1. hexagonal ScZr5 (space group P-62m): r2SCAN electrons per atom (filled shells, Sc 3d) 1.8, band centre from the Fermi level (filled shells, Sc 3d) -1.20 eV, electrons per atom (filled shells, Zr 4d) 3.1, band centre from the Fermi level (filled shells, Zr 4d) -1.36 eV
2. monoclinic Sc2SnSe4 (space group C2/m): r²SCAN+rVV10 electrons per atom (filled shells, Sc 3d) 1.6, electrons per atom (filled shells, Sn 5s) 1.9, band centre from the valence band top (filled shells, Sn 5s) -6.03 eV, electrons per atom (filled shells, Sn 5p) 1.6, electrons per atom (filled shells, Se 4p) 4.7, band centre from the valence band top (filled shells, Se 4p) -3.09 eV
3. Y2Se5 (space group Cmcm): r²SCAN+rVV10 electrons per atom (filled shells, Y 4d) 1.9, electrons per atom (filled shells, Se 4p) 4.4, band centre from the Fermi level (filled shells, Se 4p) -3.19 eV
4. hexagonal YPdAs (space group P63/mmc): r2SCAN electrons per atom (filled shells, As 4p) 3.9, band centre from the Fermi level (filled shells, As 4p) -3.93 eV
5. trigonal Cs3Tl2AgBr9 (space group P-3m1): r²SCAN+rVV10 electrons per atom (filled shells, Cs 5p) 6.0, band centre from the Fermi level (filled shells, Cs 5p) -7.88 eV, electrons per atom (filled shells, Tl 6s) 1.4, band centre from the Fermi level (filled shells, Tl 6s) -5.81 eV, electrons per atom (filled shells, Tl 6p) 1.3, electrons per atom (filled shells, Ag 4d) 9.8
6. monoclinic La3Pt8Sn3 (space group C2/m): r2SCAN electrons per atom (filled shells, La 5d) 2.0, band centre from the Fermi level (filled shells, La 5d) -3.08 eV, electrons per atom (filled shells, La 4f) 0.2, band centre from the Fermi level (filled shells, La 4f) -2.34 eV, electrons per atom (filled shells, Pt 5d) 9.0, band centre from the Fermi level (filled shells, Pt 5d) -3.36 eV
7. orthorhombic SrAg2F6 (space group Cmcm): r2SCAN electrons per atom (filled shells, Ag 4d) 9.3, band centre from the valence band top (filled shells, Ag 4d) -2.30 eV, electrons per atom (filled shells, F 2p) 5.7, band centre from the valence band top (filled shells, F 2p) -2.86 eV
8. tetragonal YTaFe2 (space group P4/mmm): r2SCAN electrons per atom (filled shells, Y 4d) 2.3, band centre from the Fermi level (filled shells, Y 4d) -1.76 eV, electrons per atom (filled shells, Ta 5d) 4.1, band centre from the Fermi level (filled shells, Ta 5d) -2.68 eV, electrons per atom (filled shells, Fe 3d) 6.7, band centre from the Fermi level (filled shells, Fe 3d) -2.57 eV
9. rhombohedral Zr3Fe7B2 (space group R-3m): r2SCAN electrons per atom (filled shells, Zr 4d) 3.1, band centre from the Fermi level (filled shells, Zr 4d) -2.44 eV, electrons per atom (filled shells, Fe 3d) 6.7, band centre from the Fermi level (filled shells, Fe 3d) -2.75 eV, electrons per atom (filled shells, B 2p) 2.8, band centre from the Fermi level (filled shells, B 2p) -3.91 eV
10. FrGdZnPo3 (space group Cmcm): r²SCAN+rVV10 electrons per atom (filled shells, Gd 5d) 1.9, band centre from the valence band top (filled shells, Gd 5d) -2.51 eV, electrons per atom (filled shells, Gd 4f) 7.1, band centre from the valence band top (filled shells, Gd 4f) -5.47 eV, electrons per atom (filled shells, Zn 3d) 10, band centre from the valence band top (filled shells, Zn 3d) -7.09 eV
11. orthorhombic Sc5AgIn6 (space group Immm): r2SCAN electrons per atom (filled shells, Sc 3d) 1.9, band centre from the Fermi level (filled shells, Sc 3d) -1.43 eV, electrons per atom (filled shells, Ag 4d) 9.8, band centre from the Fermi level (filled shells, Ag 4d) -4.96 eV, electrons per atom (filled shells, In 5s) 1.2, band centre from the Fermi level (filled shells, In 5s) -5.83 eV
12. 6H-perovskite Ba3BiIr2O9: r2SCAN electrons per atom (filled shells, Ir 5d) 6.5, band centre from the valence band top (filled shells, Ir 5d) -4.09 eV, electrons per atom (filled shells, O 2p) 5.0, band centre from the valence band top (filled shells, O 2p) -3.52 eV
13. monoclinic CeBePuN3 (space group P21/m): r2SCAN electrons per atom (filled shells, Pu 5f) 5.0, band centre from the Fermi level (filled shells, Pu 5f) -1.51 eV, electrons per atom (filled shells, N 2p) 3.9, band centre from the Fermi level (filled shells, N 2p) -3.38 eV
14. rhombohedral BaCd(SeO4)2 (space group R-3): r2SCAN electrons per atom (filled shells, O 2p) 4.9, band centre from the valence band top (filled shells, O 2p) -1.96 eV
15. tetragonal Ti2NiZn (space group P4/mmm): r2SCAN electrons per atom (filled shells, Ti 3d) 3.1, band centre from the Fermi level (filled shells, Ti 3d) -1.81 eV, electrons per atom (filled shells, Ni 3d) 8.8, band centre from the Fermi level (filled shells, Ni 3d) -2.53 eV, electrons per atom (filled shells, Zn 3d) 9.9, band centre from the Fermi level (filled shells, Zn 3d) -7.41 eV
16. monoclinic Tl2InNpBr8 (space group P2/m): r²SCAN+U electrons per atom (filled shells, Tl 6s) 1.9, band centre from the valence band top (filled shells, Tl 6s) -4.05 eV, electrons per atom (filled shells, Tl 6p) 0.8, electrons per atom (filled shells, In 5s) 0.9, band centre from the valence band top (filled shells, In 5s) -6.46 eV, electrons per atom (filled shells, In 5p) 1.4
17. monoclinic Tl3Y2NpS6 (space group C2/m): r²SCAN+rVV10 electrons per atom (filled shells, Tl 6s) 1.9, band centre from the valence band top (filled shells, Tl 6s) -4.94 eV, electrons per atom (filled shells, Tl 6p) 0.9, electrons per atom (filled shells, Y 4d) 1.7, electrons per atom (filled shells, Np 6d) 1.9, electrons per atom (filled shells, Np 5f) 4.2
18. tetragonal Sr2Au4ZnAl3 (space group P-4m2): r2SCAN electrons per atom (filled shells, Au 5d) 9.7, band centre from the Fermi level (filled shells, Au 5d) -5.24 eV, electrons per atom (filled shells, Zn 3d) 10, band centre from the Fermi level (filled shells, Zn 3d) -7.55 eV, electrons per atom (filled shells, Al 3p) 2.7, band centre from the Fermi level (filled shells, Al 3p) -2.90 eV
19. monoclinic La3Cu7Si4 (space group C2/m): r2SCAN electrons per atom (filled shells, La 5d) 2.5, band centre from the Fermi level (filled shells, La 5d) -2.77 eV, electrons per atom (filled shells, La 4f) 0.2, band centre from the Fermi level (filled shells, La 4f) -2.03 eV, electrons per atom (filled shells, Cu 3d) 9.7, band centre from the Fermi level (filled shells, Cu 3d) -3.23 eV
20. triclinic Tl2Cu3(SeO3)6 (space group P-1): r²SCAN+U electrons per atom (filled shells, Se 4p) 2.1, band centre from the valence band top (filled shells, Se 4p) -4.74 eV, electrons per atom (filled shells, O 2p) 4.9, band centre from the valence band top (filled shells, O 2p) -2.84 eV
21. orthorhombic Zr3Rh2PdIn2Al (space group Amm2): r2SCAN electrons per atom (filled shells, Zr 4d) 2.9, band centre from the Fermi level (filled shells, Zr 4d) -2.26 eV, electrons per atom (filled shells, Rh 4d) 8.3, band centre from the Fermi level (filled shells, Rh 4d) -2.79 eV, electrons per atom (filled shells, Pd 4d) 9.3, band centre from the Fermi level (filled shells, Pd 4d) -3.79 eV
22. orthorhombic Y2Pd3Ga5 (space group Ibam): r2SCAN electrons per atom (filled shells, Y 4d) 2.0, band centre from the Fermi level (filled shells, Y 4d) -2.42 eV, electrons per atom (filled shells, Pd 4d) 9.2, band centre from the Fermi level (filled shells, Pd 4d) -3.74 eV, electrons per atom (filled shells, Ga 4s) 1.1, band centre from the Fermi level (filled shells, Ga 4s) -6.80 eV
23. trigonal CsK2Ho(PO4)2 (space group P-3m1): r2SCAN electrons per atom (filled shells, Cs 5p) 5.9, band centre from the valence band top (filled shells, Cs 5p) -6.29 eV, electrons per atom (filled shells, K 3p) 6.0, band centre from the valence band top (filled shells, K 3p) -11.82 eV, electrons per atom (filled shells, Ho 5d) 1.3, band centre from the valence band top (filled shells, Ho 5d) -3.74 eV
24. IrPd2Pt9 (space group P4/mmm): r2SCAN electrons per atom (filled shells, Ir 5d) 7.9, band centre from the Fermi level (filled shells, Ir 5d) -3.30 eV, electrons per atom (filled shells, Pd 4d) 9.2, band centre from the Fermi level (filled shells, Pd 4d) -2.86 eV, electrons per atom (filled shells, Pt 5d) 8.9, band centre from the Fermi level (filled shells, Pt 5d) -3.46 eV